{"compound": "Si(111) with a full monolayer of OH groups in on-top sites", "system": "band of the antisymmetric Si-C stretch of CH3 bonded to Si (mixed with the rock of CH3 bonded to Si; 2 modes per cell) at the reacting site after the step O-H* + SiMe3(NMe2) → O-SiMe3* + HNMe2, cell area 1.2 nm²", "method": "r²SCAN+rVV10", "remark": "an idealized termination; the product may have lower forms", "harmonic band position averaged over modes with intensities as weights [cm⁻¹]": 690, "harmonic frequency with H replaced by D [cm⁻¹]": 553}
{"compound": "Q³ α-cristobalite SiO2(101) surface (4.9 SiOH nm⁻²)", "system": "band of the Si-O stretch of OH bonded to La and Si (one mode per cell) at the reacting site after the step La-O-H* + Hf(NMe2)4 → La-O-Hf(NMe2)3* + HNMe2 (earlier: LaCp3 binds at O-H and loses Cp as CpH, then H2O replaces the grafted group's Cp with OH, releasing CpH (twice)), cell area 1.6 nm²", "method": "r²SCAN+rVV10", "remark": "such values missed their lab check in r2SCAN+rVV10; other bonds also changed, which the equation doesn't show; the product may have lower forms", "harmonic vibrational frequency [cm⁻¹]": 869, "harmonic frequency with H replaced by D [cm⁻¹]": 867}